Computed values

Calculations on a sheet of Ac2SiBr2 (P-3m1) (3 layers) with N12 yield an E_vac − E_VBM of 4.5 eV.

Calculations on the (001) surface of IrPTe (P213) (15.1 Å film) with SG4 yield an E_vac − E_VBM of 4.8 eV.

Calculations on the AlNaSe2 (001) surface (C2/m) (d_slab = 16.9 Å) with optB88-vdW yield an E_vac − E_VBM of 6.4 eV.

With HISS+SOC, we obtain for the TaLa2LiO6 (11-20) surface (R-3) (d_slab = 8.5 Å) (remark: doubtful: the cells may differ in a second way, such as a distortion that only some of them made, so their differences needn't come from the stated change) an E_vac − E_VBM of 7.8 eV.